DFT results

When the elementary step cyclo[C(CHCH2)CHCHCHCH]* → cyclo[C(CHCH)CHCHCHCH]* + H* on the Ir(211) surface is calculated with optB88-vdW//rev-vdW-DF2 (remark: not checked against measurements), the surface reaction energy ΔE, each adsorbate in its own cell is 0.19 eV.

We ran optB88-vdW//r2SCAN+rVV10 on the reaction MoO2Br2 → MoO2Br* + Br* at a full inhibitor layer of bis(dimethylamino)dimethylsilane (bound by SiMe2(NMe2)2 → SiC6H17N2* + ½ H2; 2.0 per nm²) on bare molybdenum(110) (1.54 nm² periodic slab model) (remark: not checked against measurements; the inhibitors move aside, over an unknown barrier) and found that its ΔEr for forming the adsorbed products from the non-interacting reactants is -4.43 eV.

We ran optB88-vdW//rev-vdW-DF2 on SiBr3* → SiBr2* + Br* on the Si-terminated (10-11) surface of hexagonal MoSi2 (remark: not checked against measurements; the surface itself rearranges) and found that its surface reaction energy ΔE, each adsorbate in its own cell is -0.90 eV.

We ran RPBE//r2SCAN+rVV10 on the reaction O-HfCl3* + H2O → O-HfCl2(OH)* + HCl (co-reactant's ligand exchange; following O-H* + HfCl4 → O-HfCl3* + HCl; the grafted Hf is bonded to two O and one OH of the surface) on monoclinic ZrO2(001) with a bridging hydroxyl coverage of 7.5 OH/nm² (1.07 nm² simulation cell) (remark: not checked against measurements; other bonds change too) and found that its energy of the separated products relative to the separated reactants is 0.03 eV, its energy change from separated reactants to products still adsorbed on the surface is -0.01 eV and its desorption energy of the volatile product is 0.04 eV.

When the elementary step Al(C2H5)Cl* → AlCl* + C2H5* on CoAl(110) with mixed Al/Co termination is calculated with optB88-vdW//rev-vdW-DF2 (remark: this method puts whole depositions too far uphill), the surface reaction energy ΔE, each adsorbate in its own cell is -0.06 eV.

We ran r2SCAN+rVV10 on the reaction Ti-O + H2O → Ti-OH + H-O of one molecule with one Ti-O bond in amorphous phase of SrTiO3 (local environment of one typical 1.87 Å bond: 4 O around the attacked Ti, 2 Ti and 2 Sr around the departing O, with angles of 89°, 91° and 136° to the bond at the latter) (remark: this method missed its lab check on reaction energies; a learned potential made the glass; other bonds change too; the search is unsure in glasses with a metal) and found that its reaction energy relative to the gas-phase molecule and the pristine glass (negative = exothermic) is -0.37 eV.

When the reaction O-H* + O-SiPh(OMe)2* → (O)2SiPh(OMe)* + MeOH (later ligand exchange; following O-H* + SiPh(OMe)3 → O-SiPh(OMe)2* + MeOH; the grafted Si is bonded to one O of the surface) on amorphous SiO2 surface with an OH density of 4.1 nm⁻² (1.45 nm² simulation cell) is calculated with rev-vdW-DF2//r2SCAN+rVV10 (remark: not checked against measurements; one patch of a glass that a learned potential made), the best-site reaction energy, products separated is 0.78 eV.

When the carbon-depositing step CNH* → NH* + C* on the (110) face of tungsten is calculated with r2SCAN+rVV10//rev-vdW-DF2 (remark: not checked against measurements), the surface reaction energy ΔE, each adsorbate in its own cell is -1.36 eV.

When *AlFI2 → *AlFI + *I on the Al/Ir-terminated IrAl(110) facet is calculated with RPBE//rev-vdW-DF2 (remark: this method puts whole depositions too far uphill), the surface reaction energy ΔE, each adsorbate in its own cell is -0.02 eV.

We ran r2SCAN+rVV10//rev-vdW-DF2 on SiH2I* dissociation into SiHI* and H* on the Si-terminated C49-TiSi2(021) surface (a < c < b) (remark: not checked against measurements) and found that its surface reaction energy ΔE, each adsorbate in its own cell is -0.32 eV.

We ran rev-vdW-DF2 on the elementary step Ta(NH2)* → Ta(NH)* + H* on the N-terminated (10-11) surface of ε-phase TaN (remark: this method puts whole depositions too far uphill) and found that its surface reaction energy ΔE, each adsorbate in its own cell is -0.97 eV.

We ran r2SCAN+rVV10//rev-vdW-DF2 on the decomposition of surface-bound CH3CHOH to surface-bound CH3COH and hydrogen adatom on Rh(111) (remark: not checked against measurements; the slab's lower magnetic state isn't used) and found that its surface reaction energy ΔE, each adsorbate in its own cell is -0.33 eV.

When the reaction SiH3(g) + H* → SiH4(g) (abstraction by a radical) at a surface Ge atom next to Si on H-terminated Si(001)-(2×1) (2.36 nm² simulation cell) is calculated with HSE06-D3(BJ)//r2SCAN+rVV10 (remark: not checked against measurements), the energy of the separated products relative to the separated reactants is -0.81 eV, the energy change from separated reactants to products still adsorbed on the surface is -1.14 eV and the desorption energy of the volatile product is 0.33 eV.

When the surface reaction AlF(ads) + H(ads) → Al(ads) + HF(ads) on Al/Ni-terminated NiAl(110) is calculated with RPBE//rev-vdW-DF2 (remark: this method puts whole depositions too far uphill), the surface reaction energy ΔE, each adsorbate in its own cell is 2.36 eV.

We ran optB88-vdW//r2SCAN+rVV10 on the reaction HfI4 → HfI3* + I* at a full inhibitor layer of acetic acid (bound by AcOH → C2H3O2* + ½ H2; 7.6 per nm²), less one molecule per cell, on bare ruthenium(0001) (1.57 nm² periodic slab model) (remark: not checked against measurements) and found that its ΔEr for forming the adsorbed products from the non-interacting reactants is -2.01 eV.

We ran r2SCAN+rVV10//rev-vdW-DF2 on splitting of adsorbed SiC into adsorbed carbon and adsorbed Si on Al-terminated Al3Ta(110) (remark: not checked against measurements) and found that its surface reaction energy ΔE, each adsorbate in its own cell is 1.32 eV.